DFT results

At the DFT (r2SCAN) level, ScZrPt6 (P4/mmm) shows a scandium 3d density of states at the Fermi energy per eV per scandium atom of 0.091, a zirconium 4d density of states at the Fermi energy per eV per zirconium atom of 0.096 and a platinum 5d density of states at the Fermi energy per eV per platinum atom of 0.45. At the r²SCAN+rVV10 level, beta-RhBi2 shows an average Bader volume of Rh of 19.1 Å³ and an average Bader volume of Bi of 28.6 Å³. According to DFT (r2SCAN), Bi2InGaO6 (P21/c) has a formation enthalpy of -1.6 eV atom⁻¹. At the DFT (r2SCAN) level, PtAu2Zn3 (P4/mmm) shows a reflectance at a wavelength of 450 nm of 54 %, a reflectance at a wavelength of 550 nm of 62 %, a reflectance at a wavelength of 633 nm of 79 % and a reflectance at a wavelength of 650 nm of 81 %.